Calculations on a carbon-on-nitrogen substitution complexed with a zirconium-on-aluminum substitution in AlN (charge -1, spin 1/2, about Cs symmetry, nucleus: Al with 4 N at 1.87 to 1.93 Å, 2.91 Å from the atom with the most spin, mean of 2 alike) with HSE06 hybrid DFT (remark: the isotropic part lacks core polarization) yield an isotropic component of the aluminum-27 hyperfine interaction of -2.31 MHz and a ²⁷Al anisotropic hyperfine constant b (A∥ = a + 2b) of 2.33 MHz.